Computed values

[r²SCAN+rVV10] PdBi2/PtS2 monolayer contact: unrelaxed work of separation W_sep = 0.418 J m⁻², interfacial spacing = 3.17 Å, work function Φ of the contact = 3.82 eV, shift of the vacuum level caused by the 2D overlayer = 1.09 eV
[r²SCAN+rVV10] Pt(111)/BiOCl monolayer contact: unrelaxed work of separation W_sep = 0.460 J m⁻², interfacial spacing = 2.94 Å, work function Φ of the contact = 5.87 eV, shift of the vacuum level caused by the 2D overlayer = -0.661 eV